Computed values

Calculations on an O atom (bonded to 2 In and 1 Ga; 2.86 Å from the defect) at interstitial H (charge -1; as a hydroxyl; nearest metals In at 2.5 Å, Ga at 2.6 Å, In at 2.6 Å, In at 2.7 Å and In at 3.3 Å) in a-In-Ga-O (cation ratio In:Ga = 2:1) with LAK on r2SCAN geometries (remark: such values missed their lab check; a learned potential made the glass; metals trap two of the electrons, and in HSE06 such forms are almost never as stable as charge +1) yield a NQCC C_Q for ¹⁷O of 4.05 MHz.
Calculations on an O atom (bonded to 2 Ga and 1 Zn; 2.02 Å from the defect) at an O vacancy (charge 0; the missing O was bonded to 1 In, 1 Ga and 1 Zn; nearest metals Ga at 1.5 Å, In at 1.8 Å, Zn at 2.5 Å, Ga at 3.3 Å and Ga at 3.5 Å) in amorphous In-Ga-Zn-O (In:Ga:Zn = 1:4:1) with r2SCAN (remark: such values missed their lab check; a learned potential made the glass) yield a NQCC C_Q for ¹⁷O of 5.70 MHz and an electric field gradient asymmetry parameter of 0.19.
With HSE06 on r2SCAN geometries, we obtain for an O atom (bonded to 3 In; 3.65 Å from the defect) at an O vacancy with one H 2.9 Å away (charge -1; as H on metal; the missing O was bonded to 1 In and 2 Ga; the metals nearest to the vacant site are Ga at 1.4 Å, Ga at 1.6 Å, In at 2.2 Å, Ga at 2.8 Å and Ga at 3.5 Å) in amorphous In-Ga-Zn oxide (In:Ga:Zn = 2:3:1) (remark: such values missed their lab check; a learned potential made the glass; metals trap two of the electrons, and in HSE06 such forms are almost never as stable as charge +1) a NQCC C_Q for ¹⁷O of 5.91 MHz.